Calculated properties

At the optB88-vdW//rev-vdW-DF2 level, Ru(CH3CH) on Ru(0001) (remark: the same calculation in rev-vdW-DF2 missed its lab check) shows a formation energy referenced to solid Ru and gas-phase CH4 and H2 of 2.38 eV.
At the r2SCAN+rVV10//rev-vdW-DF2 level, cyclo[CH2CH2CH2CH2CH2CH](ads) on Mo3Si(110), Si-terminated (remark: the same calculation in rev-vdW-DF2 missed its lab check) shows a formation energy w.r.t. CH4(g) + H2(g) of 4.12 eV.
At the optB88-vdW//rev-vdW-DF2 level, ScCpCl adsorbed on Al/Sc-terminated Al3Sc(111) (remark: the same calculation in rev-vdW-DF2 missed its lab check) shows a ΔE_f [Sc(s), CH4(g), HCl(g), H2(g) reference] of 0.95 eV.
According to RPBE//rev-vdW-DF2, CHOH adsorbed on RhSi(011) (MnP type, b < a < c setting) with Si termination (remark: the same calculation in rev-vdW-DF2 missed its lab check) has a formation energy relative to CH4(g), H2O(g) and H2(g) of 2.15 eV.
According to PBEsol on r2SCAN geometries, Ru vacancy in amorphous Ru80P20 (averaged over sites) (remark: not checked against measurements; a learned potential made the glass; sites were chosen for an easy hop of the host's atom) has a vacancy formation energy relative to bulk Ru of 1.68 eV.
According to r2SCAN+rVV10//rev-vdW-DF2, CHNH2 adsorbed on TiN(100) exposing both N and Ti atoms (remark: the same calculation in rev-vdW-DF2 missed its lab check) has a formation energy relative to CH4(g), NH3(g) and H2(g) of 1.94 eV.
According to r2SCAN+rVV10//rev-vdW-DF2, cyclo[CH2CHCHCHCHCH] adsorbed on Mo/N-terminated β-Mo2N(001) (remark: the same calculation in rev-vdW-DF2 missed its lab check) has a formation energy w.r.t. CH4(g) + H2(g) of 4.60 eV.
At the HISS level, amorphous InGaZnO4 (quenching rate = 3 K/ps) with one O atom replaced by Cl (O site, original bond lengths 1.98 Å (Zn) and 2.15, 2.17, 2.19 Å (In), Fermi energy at the CBM, relative to ½Cl2 and ½O2) (remark: a learned potential made the glass; not checked against measurements; one site in one model; includes a lasting rearrangement of the glass) shows an energy of formation for charge state -1 of 3.86 eV.
According to r2SCAN meta-GGA, O interstitial near the SiO2–Si(110) interface (0.3 Å into the Si from interface 1, bonded to 3 Si at charge +2, bonded to 2 Si at charge 0, Fermi level at the VBM of Si, against O2 molecules) (remark: one site in one model; its depth differs with its charge; not checked against measurements) has a formation energy for a defect charge of +2 of -2.24 eV and a formation energy for a defect charge of +1 of -2.44 eV.
According to RPBE//rev-vdW-DF2, HCO adsorbed on O-precovered Ir(111) with 7.8 O atoms per nm² (cell cross-section 1.03 nm^2) (remark: the same calculation in rev-vdW-DF2 missed its lab check on clean surfaces) has a formation energy relative to CH4(g), H2O(g) and H2(g) of 2.71 eV and an adsorption energy difference from the bare surface (positive if weaker) of 0.92 eV.
At the RPBE//rev-vdW-DF2 level, Co(CH2CHCH)(CO)3 adsorbed on Co/Si-terminated CoSi(100) precovered with 3.8 CO per nm² (1.56 nm² cell) (remark: the same calculation in rev-vdW-DF2 missed its lab check on clean surfaces) shows a ΔE_f [Co(s), CH4(g), H2O(g), H2(g) reference] of 9.39 eV and an adsorption energy difference from the bare surface (positive if weaker) of 0.01 eV.
According to HSE06 (relaxed in HSE06), N on O's site in amorphous Ga-Zn oxide (Ga:Zn = 1:5) (at an O site originally bonded to Zn at 1.88 Å, Zn at 1.90 Å, Ga at 1.98 Å, Fermi level at the conduction band minimum, against ½N2 and ½O2) (remark: a learned potential made the glass; not checked against measurements, and a related check on crystals missed; one site in one model; includes a lasting rearrangement of the glass) has an energy of formation for charge state +1 of 5.12 eV and an energy of formation for charge state -1 of 3.88 eV.